Calculated properties

Task: estimate the a mean-field microkinetic model on rev-vdW-DF2 (worse than guessing on published processes) result for AB-type Mo-on-Mo(110) thermal ALD (A = Mo(acac)3, B = H2O) (doses: 10 Pa for 2 s then 100 Pa for 10 s, with 5 s purges, acac: acetylacetonate) (remark: this model missed its lab check; the precursor already loosens a ligand as it lands; the model has no sink for the precursor's carbon, so any that stays limits growth; saturation is unsure, as dense layers rebuild the surface; self-limited growth, with solid MoC favoured).
Answer: net Mo growth per cycle at 400 °C 0.39 atoms/nm²